Computed values

A neutral vacancy on the gallium sublattice (VGa) in Ca2GaSn (Amm2, orthorhombic) (28-atom supercell) was studied in PBE, where its electronic density of states near the Fermi level (within about 0.4 eV) equals 0.435 states/eV per atom. the (0 1 0) CoPtGeSi surface (Pmc21, orthorhombic) (d_slab = 6.0 Å) was studied in r2SCAN+rVV10, where its vacuum work function equals 4.65 eV. A boron atom occupying a carbon lattice site (BC) in ZrNbCN (R3m, rhombohedral) (14.3% B doping) was studied in PBEsol, where its unit-cell parameter a equals 3.191 angstrom, its length of lattice vector c equals 15.72 angstrom, its ⟨dNN⟩ (dopant site, 6-fold coordination) equals 2.269 angstrom and its ΔV_atom/V_atom equals 0.676 %. ZrTaB2 (R-3m, rhombohedral) was studied in PBE, where its wavenumber of the lowest-lying optical phonon at the Brillouin zone centre (negative if imaginary) equals 182.3 cm^-1. Within SevenNet-l3i5 (machine-learned potential), the (10-10) Ti2HfCN2 surface (P-3m1, trigonal) (d_slab = 5.4 Å) is found to have a surface energy σ of 2.59 J m-2. Within PBE+D3(BJ), a sheet of ScCl3 (R-3) (2 layers) is found to have an electron affinity χ of 4.32 eV. Within revTPSS, TaSi2C3 (P3m1, trigonal) is found to have an electronic density of states near the Fermi level (within about 0.4 eV) of 0.309 states/eV per atom. the (11-20) Cd4HgS5 surface (R3m, rhombohedral) (d_slab = 8.3 Å) was studied in PBEsol, where its electron affinity χ equals 4.47 eV. TaW2 (Fmmm, orthorhombic) was studied in WC, where its electronic density of states near the Fermi level (within about 0.2 eV) equals 0.439 states/eV per atom and its mean Fermi speed equals 7.914 10⁵ m/s. Within PBE, the (0 1 0) HfTiSi4 surface (Amm2, orthorhombic) (d_slab = 7.2 Å) is found to have an electronic density of states near the Fermi level (within about 0.2 eV) of 0.705 states/eV per atom. Within PBE, a selenium atom occupying an antimony lattice site (SeSb) (next to 3 Al and 1 Ga) in Ga3AlAsSb3 (P3m1, trigonal) (16.7% Se doping) is found to have an electronic density of states near the Fermi level (within about 0.4 eV) of 0.144 states/eV per atom. An oxygen atom occupying a nitrogen lattice site (ON) (site 3 of 4) in alpha-Ge3N4 (1 in every 16 substituted) was studied in r2SCAN, where its energy of substitution equals -0.13 eV. Within PBEsol, HfGeSi4N8 (P1, triclinic) is found to have an E_mix (ref. GeSi2N4 and HfSi2N4, both Cc) of 69.66 meV atom⁻¹. Within PBE, the (10-10) surface of CuSe (P63/mmc) (13.4 Å film) is found to have a mean nearest-neighbor separation of 2.561 angstrom, a separation of the film's two opposite outermost atomic planes of 12.36 angstrom and a shortest interatomic distance of 2.527 angstrom. the (0 1 0) RuNiGe2 surface (Pmn21, orthorhombic) (d_slab = 17.0 Å) was studied in PBE, where its surface energy σ equals 2.18 J m-2. A magnesium atom occupying a gallium lattice site (MgGa) in InGaPAs (P-4m2, tetragonal) (+1.5% biaxial strain in the (001) plane (indexed on the ordered cell), 1 in 8) was studied in PBEsol, where its unit-cell parameter a equals 4.130 angstrom, its length of lattice vector c equals 11.49 angstrom, its ⟨dNN⟩ (dopant site, 4-fold coordination) equals 2.544 angstrom and its ΔV_atom/V_atom equals 0.869 %. Within PBE, the (110) surface of VAu4 (I4/m) (4.6 Å film) is found to have an electronic density of states near the Fermi level (within about 0.2 eV) of 0.793 states/eV per atom, a spin polarization near the Fermi level of 61.75 % and a largest local spin magnetic moment μ_spin of 2.073 μB. Within PBE+D3(BJ), the (11-20) CdZnS2 surface (P3m1, trigonal) (d_slab = 3.9 Å) is found to have an ionization energy of 6.21 eV. MgCu2-type CaAl2 was studied in WC, where its electronic density of states near the Fermi level (within about 0.4 eV) equals 0.517 states/eV per atom. Within r2SCAN, the (0001) Ni2O3 surface (R-3c, rhombohedral) (d_slab = 6.6 Å) is found to have an ionization energy of 5.59 eV. A niobium atom occupying a hafnium lattice site (NbHf) (site 1 of 3) in Hf3MoN4 (Pmn21, orthorhombic) (16.7% Nb doping) was studied in PBE, where its electronic density of states near the Fermi level (within about 0.4 eV) equals 0.350 states/eV per atom. Within r2SCAN, the (11-20) CoAgCu surface (P3m1, trigonal) (d_slab = 6.6 Å) (remark: not the ground state) is found to have an electronic density of states near the Fermi level (within about 0.2 eV) of 0.473 states/eV per atom, a spin polarization near the Fermi level of -43.84 % and a largest local spin magnetic moment μ_spin of 2.022 μB. The (100) surface of PdNiSi2 (Pmn21) (3.4 Å film) was studied in PBEsol (remark: doubtful: it includes the strain energy of another functional's geometry), where its surface energy σ equals 1.61 J m-2. The (010) surface of TiNbO4 (Cmmm) (13.5 Å film) was studied in RPBE, where its vacuum work function equals 4.11 eV. Within PBEsol, a film, in (001) orientation, of SiO2 (approx. thickness 8 Å, Hf instead of the outermost Si) is found to have an electron affinity χ of 1.55 eV. A sheet of ScBiSb2Se3Te3 (Pm) (1 layer) was studied in PBE+D3(BJ), where its cleavage energy equals 0.42 J m-2. A neutral vacancy on the arsenic sublattice (VAs) (next to 3 Al and 1 Ga) in GaAl2PAs2 (P3m1, trigonal) (+1.5% biaxial strain in the (0001) plane of the ordered structure, 24-atom supercell) was studied in r2SCAN (remark: doubtful), where its total spin moment per cell equals 0.995 μB. Within r2SCAN+D3(BJ)-ATM, a sheet of Sn4SSe7 (Pm) (1 layer) is found to have a formation energy per atom of -0.39 eV per atom. The (010) surface of Ge3STe2 (Cm) (8.1 Å film) was studied in HSE06@PBE, where its electron affinity χ equals 3.84 eV. Within PBE, the (1 1 0) TiNiCu surface (I4mm, tetragonal) (d_slab = 11.1 Å) is found to have an electronic density of states near the Fermi level (within about 0.2 eV) of 0.645 states/eV per atom. Within PBEsol, a lead atom occupying an indium lattice site (PbIn) (site 2 of 2) in In2GaP3 (P3m1, trigonal) (1 in every 8 substituted) is found to have a unit-cell parameter a of 4.083 angstrom, a length of lattice vector c of 10.01 angstrom, a ⟨dNN⟩ (dopant site, 4-fold coordination) of 2.655 angstrom and a ΔV_atom/V_atom of 2.116 %. A free-standing 2D crystal of ZrPCl (P3m1, trigonal) (1-layer slab) was studied in HSE06@PBE, where its calculated electronic band gap equals 2.89 eV.